With EV93, we obtain for the (101) surface of AuGaSe2 (P42/m) (13.2 Å film) an electron affinity of 3.32 eV.